Simulation summary

With r2SCAN, we obtain for hexagonal Sc₄Be₃Si₅ (space group P-6m2, #187) a magnetic moment per atom of 0.00 μB/atom.
With r2SCAN, we obtain for the (10-13) surface of TmBO3 (space group P-62c) (remark: may be polar) a surface formation energy of 1.37 J/m².